DFT results

r2SCAN gives BeHgSe4Si (I-4) (using the BeHgGeSe4 cell parameters) a C33 of 61.33 GPa, a C44 of 32.93 GPa, a Poisson's ratio (Voigt–Reuss–Hill average) of 0.249, a longitudinal sound velocity vl (polycrystalline) of 3.692 km s⁻¹, a transverse elastic wave velocity in the polycrystal of 2.135 km s⁻¹ and a ΘD (elastic) of 243.6 K.
PBEsol gives Au2MgY (P63/mmc) a C33 of 167.8 GPa, a C44 of 32.64 GPa, a Poisson's ratio (Voigt–Reuss–Hill average) of 0.338, a longitudinal sound velocity vl (polycrystalline) of 3.739 km s⁻¹, a transverse elastic wave velocity in the polycrystal of 1.848 km s⁻¹ and a ΘD (elastic) of 225.4 K.
r2SCAN gives scandium monoarsenide (ScAs) (P63/mmc) (using the ScSb cell parameters) a C33 of 121.4 GPa, a C44 of 29.87 GPa, a Poisson's ratio (Voigt–Reuss–Hill average) of 0.118, a longitudinal sound velocity vl (polycrystalline) of 4.622 km s⁻¹, a transverse elastic wave velocity in the polycrystal of 3.041 km s⁻¹ and a ΘD (elastic) of 334.2 K.
rVV10 gives Hf4NbS8Te2 (P3m1) a C33 of 44.50 GPa, a C44 of 10.40 GPa and a Poisson's ratio (Voigt–Reuss–Hill average) of 0.242.